{"formula": "rock-salt ScN", "sg": "Fm-3m", "observed": "formation enthalpy = -1.63 eV/atom (298 K)", "xc": "PW91", "remark": "doubtful: it includes the strain energy of another functional's geometry", "energy of formation [eV per atom]": -1.97}
{"formula": "Al3GaTe4", "case": "nanosheet", "xc": "DFT (PBEsol)", "energy of formation [eV per atom]": -0.24}
{"formula": "Ni2GeSi", "sg": "No. 11", "xc": "DFT (PBE)", "energy of formation [eV per atom]": -0.40}
{"formula": "3R-MoS2", "case": "nanosheet, number of layers: 1", "xc": "DFT-LDA", "remark": "doubtful: it includes the strain energy of another functional's geometry", "energy of formation [eV per atom]": -1.05}
{"formula": "ZrTiBr2", "sg": "No. 156", "case": "nanosheet, number of layers: 1", "xc": "PET-OMat-S (machine-learned potential)", "remark": "doubtful: it includes the strain energy of another functional's geometry", "energy of formation [eV per atom]": -0.92}
{"formula": "Sb2Se3", "sg": "Pnma", "case": "sheet, 1 layer", "xc": "PBE+D3(BJ)", "energy of formation [eV per atom]": -0.13}
{"formula": "Si7C", "sg": "P-43m", "xc": "revPBE", "energy of formation [eV per atom]": 0.18}
{"formula": "CdHgS2", "sg": "No. 8", "xc": "DFT (PBEsol)", "energy of formation [eV per atom]": -0.40}
{"formula": "MoSTe", "sg": "No. 160", "case": "nanosheet, number of layers: 1", "xc": "PET-OMat-S+D3(BJ) (machine-learned potential)", "energy of formation [eV per atom]": -0.48}
{"formula": "LiSrSb", "sg": "No. 62", "xc": "TPSS", "remark": "doubtful: it includes the strain energy of another functional's geometry", "energy of formation [eV per atom]": -1.02}
{"formula": "WGeSi", "sg": "No. 107", "xc": "optB88-vdW", "energy of formation [eV per atom]": 0.01}
{"formula": "SnGeCSi5", "sg": "No. 8", "xc": "r2SCAN+rVV10", "remark": "doubtful: it includes the strain energy of another functional's geometry", "energy of formation [eV per atom]": 0.29}
{"formula": "Cu3TaTe3Se", "sg": "No. 160", "xc": "DFT (PBEsol)", "energy of formation [eV per atom]": -0.28}
{"formula": "Ga2TeSe", "sg": "Cm", "case": "sheet, 1 layer", "xc": "PBE+D3(BJ)", "energy of formation [eV per atom]": -0.35}
{"formula": "In2Ga4PSb3As2", "sg": "No. 6", "xc": "DFT (PBE)", "energy of formation [eV per atom]": -0.19}
{"formula": "TaAsO5", "sg": "No. 15", "xc": "DFT (PBE)", "energy of formation [eV per atom]": -1.90}